When a substitutional C impurity at the N site (C_N) (site 4 of 6) in orthorhombic Sc₂In₃AlN₆ (Pmm2) (1 out of 12) is calculated with SevenNet-0 (machine-learned potential), the substitution energy is 2.35 eV.

We ran HSE06 on neutral antisite Cu on the Li sublattice (Cu_Li) in tetragonal LiSr₂CuO₄ (P4/mmm) (32-atom supercell, elemental reference states) (remark: doubtful: it includes the strain energy of another functional's geometry) and found that its formation energy is 2.03 eV.

When neutral antisite Te on the Sr sublattice (Te_Sr) (next to 2 Bi and 4 Te) in cubic Sr₄BiTe₃ (Pm3̄m) (32-atom supercell, elemental reference states) is calculated with r2SCAN+SOC, the formation energy is 4.36 eV.

When CsRu2P2 (I4/mmm) is calculated with BEEF-vdW, the density of states within about 0.4 eV of the Fermi level is 0.505 states/eV per atom.

We ran PET-OMat-S (machine-learned potential) on the (010) facet of orthorhombic MnFe₂Ni₃ (Amm2) (3.4 Å slab) and found that its surface energy is 2.21 J/m2.

We ran LDA on orthorhombic CoNi₂Te₂ (Ibam) and found that its calculated band gap is 0.00 eV.

We ran HSE06 on the (001) facet of tetragonal Mg₂Sc₂Zr (I4/mmm) (11.0 Å slab) and found that its work function is 3.01 eV.

We ran HSEsol on a neutral H monovacancy (V_H) (site 2 of 3) in monoclinic CoC₆N₆H₈O₂ (C2/m) (46-atom supercell) (remark: doubtful) and found that its calculated widest gap near the Fermi level is 2.134 eV.

When neutral interstitial Cs (Csᵢ) in tetragonal ordered Cs₀.₅K₀.₅InPb (P4mm) (24-atom supercell, elemental reference states) is calculated with r2SCAN-L (remark: doubtful: it includes the strain energy of another functional's geometry), the formation energy is 0.91 eV.

We ran PBEsol on a neutral Pd monovacancy (V_Pd) (site 3 of 5) in tetragonal WPd₁₂In₃ (P4/mmm) (32-atom supercell) and found that its density of states within about 0.4 eV of the Fermi level is 0.520 states/eV per atom.

When the (112̄0) facet of rhombohedral ordered In₀.₈Al₀.₂As₀.₆Sb₀.₄ (R3m) (4.4 Å slab) is calculated with optPBE-vdW, the ionization energy is 5.22 eV.

When the (101) facet of tetragonal Zr₄NiBi₂ (I4/mcm) (11.5 Å slab) is calculated with HSE06, the density of states within about 0.2 eV of the Fermi level is 0.592 states/eV per atom.

We ran r2SCAN on tetragonal TaVCrCo (I4/mmm) (remark: doubtful) and found that its volume is 13.5 Å³/atom.

We ran r2SCAN+SOC on the (112̄0) facet of rhombohedral CdInAsS (R3m) (10.6 Å slab) and found that its ionization energy is 5.52 eV.

When a neutral K vacancy (6-fold site) in K4CdBr6 (R-3c) (44-atom cell, from the pure elements) is calculated with LDA (remark: doubtful: it includes the strain energy of another functional's geometry), the formation energy is 4.96 eV.

We ran PET-OMAD-S (machine-learned potential) on rhombohedral Zr₅C₄ (R3̄m) (remark: without LO-TO splitting) and found that its highest zone-center phonon frequency is 635 cm-1.